Q: What does r²SCAN give for α-quartz GeO2 [P3121]?
A: The sum of the 0 K compliance matrix elements S$_{11}$ and S$_{12}$ is 13.6 1/TPa, the elastic compliance constant s$_{13}$ at T = 0 K is -3.08 1/TPa and the elastic compliance constant s$_{33}$ at T = 0 K is 10.6 1/TPa.

Task: estimate the r²SCAN result for chromium boride (Cr$_3$B$_4$) [Immm].
Answer: elastic compliance constant s$_{11}$ at T = 0 K 2.05 1/TPa, elastic compliance constant s$_{22}$ at T = 0 K 4.01 1/TPa, elastic compliance constant s$_{33}$ at T = 0 K 1.90 1/TPa, elastic compliance constant s$_{12}$ at T = 0 K -0.79 1/TPa, elastic compliance constant s$_{13}$ at T = 0 K -0.17 1/TPa and elastic compliance constant s$_{23}$ at T = 0 K -0.55 1/TPa

Q: What does r²SCAN give for stannite-type ZnCu$_2$GeSe$_4$?
A: The sum of the 0 K compliance matrix elements S$_{11}$ and S$_{12}$ is 12.5 1/TPa, the elastic compliance constant s$_{13}$ at T = 0 K is -7.44 1/TPa and the elastic compliance constant s$_{33}$ at T = 0 K is 19.9 1/TPa.

Task: estimate the r²SCAN result for zirconium aluminum carbide (Zr$_3$Al$_4$C$_6$) [R$\bar{3}$m].
Answer: sum of the 0 K compliance matrix elements S$_{11}$ and S$_{12}$ 2.09 1/TPa, elastic compliance constant s$_{13}$ at T = 0 K -0.43 1/TPa and elastic compliance constant s$_{33}$ at T = 0 K 2.70 1/TPa

Task: estimate the r²SCAN result for copper titanium sulfide (Cu$_4$TiS$_4$) [I$\bar{4}$2m].
Answer: sum of the 0 K compliance matrix elements S$_{11}$ and S$_{12}$ 8.17 1/TPa, elastic compliance constant s$_{13}$ at T = 0 K -4.36 1/TPa and elastic compliance constant s$_{33}$ at T = 0 K 13.5 1/TPa

Task: estimate the r2SCAN+rVV10 result for 1T-ZrTe$_2$.
Answer: sum of the 0 K compliance matrix elements S$_{11}$ and S$_{12}$ 11.9 1/TPa, elastic compliance constant s$_{13}$ at T = 0 K -3.65 1/TPa and elastic compliance constant s$_{33}$ at T = 0 K 30.9 1/TPa

Q: What does r2SCAN+rVV10 give for GeTe$_2$ [I$\bar{4}$2d]?
A: The sum of the 0 K compliance matrix elements S$_{11}$ and S$_{12}$ is 197.4 1/TPa, the elastic compliance constant s$_{13}$ at T = 0 K is -126.2 1/TPa and the elastic compliance constant s$_{33}$ at T = 0 K is 191.1 1/TPa.

Task: estimate the r²SCAN result for yttrium palladium silicide (Y$_3$Pd$_2$Si$_3$) [Cmcm].
Answer: elastic compliance constant s$_{11}$ at T = 0 K 6.42 1/TPa, elastic compliance constant s$_{22}$ at T = 0 K 7.98 1/TPa, elastic compliance constant s$_{33}$ at T = 0 K 7.52 1/TPa, elastic compliance constant s$_{12}$ at T = 0 K -2.74 1/TPa, elastic compliance constant s$_{13}$ at T = 0 K -0.87 1/TPa and elastic compliance constant s$_{23}$ at T = 0 K -2.36 1/TPa